Computed values

The V_Ga^0 defect (next to 1 Ga and 1 Pt) in Y-Pt-Ga compound Y3PtGa3 (P-1, no. 2) (relative to the pure elements, supercell of 28 atoms) was studied in PET-OMat-S (machine-learned potential), where its energy of formation equals 2.14 eV.

Within HSE06, a neutral Sc-on-Sn antisite (5-fold site) in Ba2ScPd4Sn3 (P-4m2) (30-atom cell, from the pure elements) (remark: doubtful: it includes the strain energy of another functional's geometry) is found to have an energy of formation of 0.49 eV.

Within r2SCAN, the V_Sn^0 defect in Ir-Pd-Zn-Sn compound IrPdZnSn (I-4m2, no. 119) (relative to the pure elements, supercell of 32 atoms) is found to have an energy of formation of 1.28 eV.

A neutral Zr vacancy (next to 12 Cr and 4 Zr) in Zr3Cr8Al (P3m1) (36-atom cell, from the pure elements) was studied in mBEEF (remark: doubtful: it includes the strain energy of another functional's geometry), where its energy of formation equals 4.28 eV.

The Zr_Hf^0 defect (site 2 of 2) in Hf4Zr3N7 (hafnium zirconium nitride) (C2/m, no. 12) (relative to the pure elements, supercell of 42 atoms) was studied in PET-OMAD-S (machine-learned potential), where its energy of formation equals -0.03 eV.

A neutral Mg vacancy (8-fold site) in Mg3Pd4Al2 (P-3m1) (36-atom cell, from the pure elements) was studied in HSE06 (remark: doubtful: it includes the strain energy of another functional's geometry), where its energy of formation equals 2.06 eV.

The Se_Te^0 defect (site 1 of 4) in a sheet of Bi1 Sb1 Se1 Te2 (relative to the pure elements, supercell of 20 atoms) was studied in PET-MAD-S 1.6 (machine-learned potential), where its energy of formation equals -0.09 eV.

The V_B^0 defect in B1 Ba1 P1 Ru2 (I4mm, no. 107) (relative to the pure elements, supercell of 25 atoms) was studied in r2SCAN, where its energy of formation equals 3.11 eV.

The V_O^0 defect (site 2 of 3) in O5 P1 Rh1 (C2/c, no. 15) (relative to the pure elements, supercell of 28 atoms) was studied in PBEsol, where its energy of formation equals 1.91 eV.

The V_Sr^0 defect in SrAuAl4Ge2 (strontium gold aluminum germanide) (R-3m, no. 166) (relative to the pure elements, supercell of 32 atoms) was studied in BLYP (remark: doubtful: it includes the strain energy of another functional's geometry), where its energy of formation equals 2.63 eV.

Within PBEsol, the V_Zr^0 defect in Sc4ZrN4 (scandium zirconium nitride) (I4/m, no. 87) (relative to the pure elements, supercell of 36 atoms) is found to have an energy of formation of 3.72 eV.

The V_La^0 defect in B1 Co2 La1 P1 (I4mm, no. 107) (relative to the pure elements, supercell of 25 atoms) was studied in HSE06 (remark: doubtful: it includes the strain energy of another functional's geometry), where its energy of formation equals 3.76 eV.